With optB88-vdW//rev-vdW-DF2, we obtain for cleavage of AlBr2I* into AlBrI* + Br* on a D0₂₃ ZrAl3(110) slab terminated by Al (remark: the same calculation in rev-vdW-DF2 missed its lab check) an activation barrier from the adsorbed reactant of 0.02 eV and an energy of the transition state relative to the gas-phase reactant of -2.41 eV. Calculations on a Ga atom (bonded to 5 O; 3.36 Å from the defect) at an O vacancy with one H 2.6 Å away (charge -1; as H on metal; the missing O was bonded to 4 Ga; the metals nearest to the vacant site are Ga at 1.5 Å, Ga at 1.8 Å, Ga at 2.3 Å, Ga at 2.3 Å and Ga at 3.3 Å) in amorphous Ga2O3 (a-Ga2O3) with DFT-r2SCAN (remark: not checked against measurements; a learned potential made the glass; metals trap two of the electrons; without the cell's charged background, about 0.2 eV higher per unit of positive charge; with the core hole its sign may differ) yield an initial-state Ga 1s binding-energy shift (relative to its element's mean in the defect-free film) of -0.09 eV and an initial-state Ga 1s binding-energy shift (relative to the same atom without the defect) of -0.10 eV. Calculations on an O atom (bonded to 1 In and 3 Zn; 2.54 Å from the defect) at interstitial H (charge -1; as a hydroxyl; nearest metals Zn at 2.5 Å, Zn at 2.6 Å, Zn at 2.7 Å, Zn at 2.8 Å and Zn at 2.9 Å) in a-In-Zn-O (cation ratio In:Zn = 1:2) with DFT-r2SCAN (remark: such values missed their lab check; a learned potential made the glass; it may ionize in a larger cell; metals trap two of the electrons, and in HSE06 such forms are almost never as stable as charge +1; includes a lasting rearrangement of the glass) yield a quadrupole coupling C_Q of ¹⁷O of -1.43 MHz and a field-gradient asymmetry η of 0.55. With PBEsol ΔSCF on r2SCAN+rVV10 geometries, we obtain for a surface O atom (bonded to H and Zn, and to Zn of the adsorbate; donating an H bond to O; 0.6 Å above the adsorbate-free surface's top heavy atom) beside the adsorbed product of the step O-ZnEt* + H2O2 → O-Zn(OEt)* + H2O (earlier: ZnEt2 binds at O-H and loses Et as C2H6) on (0001)-oriented wurtzite-phase ZnO, surface-hydroxylated to 5.6 bridging OH groups/nm² (coverage 0.92 per nm²) (remark: its lab check passed, but had no case like this; the slab has an unscreened polarization field; the slab's own field lowers the top's lines by roughly 0.2 eV against the substrate's; the product may have lower forms) a core-level O 1s binding energy (from the vacuum level of the adsorbate-free surface, calibrated to one measured line) of 534.43 eV and a core-level O 1s binding-energy shift (relative to the substrate's own line) of 0.90 eV. With BEEF-vdW on rev-vdW-DF2 geometries, we obtain for an ordered monolayer of the phosphonic acid C6H6F9O3P (R-PO(OH)2 → RPO3H* + H*, R = 1H,1H,2H,2H-perfluorohexyl, H* on a surface anion) on HfO2(001) (monoclinic, clean surface) (remark: not checked against measurements; the surface may rebuild to a lower form; a small difference, which magnifies errors; at one density or more, protons moved, so the layer isn't quite the equation's product; at one density or more, includes a rearrangement of the surface) a reaction energy per added molecule (on going from 1.90 to 2.53 per nm², negative if favourable) of -2.0 eV and a reaction energy per added molecule (on going from 2.53 to 3.79 per nm², negative if favourable) of -2.8 eV. Calculations on an O atom (bonded to 3 Ga at 1.83 to 1.98 Å) in amorphous Ga-Zn oxide (Ga:Zn = 5:1) (defect-free, quenched sample 8) with r2SCAN with semicore states (remark: such values missed their lab check; a learned potential made the glass) yield a quadrupole coupling C_Q of ¹⁷O of 6.09 MHz. With LAK on r2SCAN geometries, we obtain for an In atom (bonded to 5 O at 2.08 to 2.23 Å) in amorphous indium gallium zinc oxide with an atomic ratio of In:Ga:Zn = 3:1:1 (defect-free, quenched sample 7) (remark: such values missed their lab check, which had only other elements; a learned potential made the glass; the sign means little, as η is near 1) a quadrupole coupling C_Q of ¹¹⁵In of 149 MHz. Calculations on a Cl interstitial defect in quartz-type germanium dioxide (in the lowest form on its migration path) with DFT-r2SCAN (remark: not checked against measurements) yield a lowest principal value of the elastic dipole (positive if it expands the crystal) (charge +1, Fermi level at the valence band top) of 3.4 eV, a middle principal value of the elastic dipole (positive if it expands the crystal) (charge +1, Fermi level at the valence band top) of 3.9 eV and a highest principal value of the elastic dipole (positive if it expands the crystal) (charge +1, Fermi level at the valence band top) of 6.7 eV.